Computed values

gas-phase reaction cyclo[CH(SiCl3)CHCHCHCH] → Cp + SiCl3; a collision-limit estimate on ωB97M-V//PBE0-D3(BJ) with Lindemann falloff (remark: not checked against measurements); lg(k_upper / s⁻¹) at 300 °C, 100 Pa of N2 -9.2
the gas-phase reaction CFCOH → CFCO + H; a collision-limit estimate on ωB97M-V//PBE0-D3(BJ) with Lindemann falloff (remark: not checked against measurements); lg(k_upper / s⁻¹) at 300 °C, 100 Pa of N2 -11.3
gas-phase reaction Al(C2H5)2(dmap) → Al(C2H5)(dmap) + C2H5, dmap: 1-dimethylamino-2-propoxide; a collision-limit estimate on r2SCAN-D4//PBE0-D3(BJ) with Lindemann falloff (remark: not checked against measurements); lg(k_upper / s⁻¹) at 300 °C, 100 Pa of N2 -7.7
gas-phase reaction CHCCHCCF2 → CHCCHCCF + F; a collision-limit estimate on PBE0-D3(BJ) with Lindemann falloff (remark: not checked against measurements); lg(k_upper / s⁻¹) at 300 °C, 100 Pa of N2 -22.7
the gas-phase reaction NHNH → NHN + H; a collision-limit estimate on r2SCAN-D4//PBE0-D3(BJ) with Lindemann falloff (remark: not checked against measurements); lg(k_upper / s⁻¹) at 300 °C, 100 Pa of N2 -11.8
gas-phase reaction CoF2 → CoF + F; a collision-limit estimate on r2SCAN-D4//PBE0-D3(BJ) with Lindemann falloff (remark: not checked against measurements; the program warned about an electronic state); lg(k_upper / s⁻¹) at 300 °C, 100 Pa of N2 -36.5
gas-phase reaction Mo(N(CH3)2)4 → Mo(N(CH3)2)3 + N(CH3)2; a collision-limit estimate on ωB97M(2)//PBE0-D3(BJ) with Lindemann falloff (remark: not checked against measurements; the products need a change of spin); lg(k_upper / s⁻¹) at 300 °C, 100 Pa of N2 -7.7
the gas-phase reaction Al(N(CH3)2)2(hfac) → Al(N(CH3)2)2 + hfac, hfac: hexafluoroacetylacetonate; a collision-limit estimate on ωB97M(2)//PBE0-D3(BJ) with Lindemann falloff (remark: not checked against measurements); lg(k_upper / s⁻¹) at 300 °C, 100 Pa of N2 -30.1
gas-phase reaction SiBr3Cl → SiBr2Cl + Br; a collision-limit estimate on PBE0-D3(BJ) with Lindemann falloff (remark: not checked against measurements); lg(k_upper / s⁻¹) at 300 °C, 100 Pa of N2 -16.6
gas-phase reaction CH3N(CH3)CHCHN(CH3)CH3 → CH3N(CH3)CHCHNCH3 + CH3; a collision-limit estimate on CCSD(T)//PBE0-D3(BJ) with Lindemann falloff (remark: not checked against measurements); lg(k_upper / s⁻¹) at 300 °C, 100 Pa of N2 -2.4
the gas-phase reaction Al(C2H5)2(dmap) → Al(CH3NCH2CH(CH3)O)(C2H5)2 + CH3, dmap: 1-dimethylamino-2-propoxide; a collision-limit estimate on ωB97M(2)//PBE0-D3(BJ) with Lindemann falloff (remark: not checked against measurements); lg(k_upper / s⁻¹) at 300 °C, 100 Pa of N2 -10.4
gas-phase reaction MoOI2 → MoI2 + O; a collision-limit estimate on ωB97M(2)//PBE0-D3(BJ) with Lindemann falloff (remark: not checked against measurements); lg(k_upper / s⁻¹) at 300 °C, 100 Pa of N2 -46.2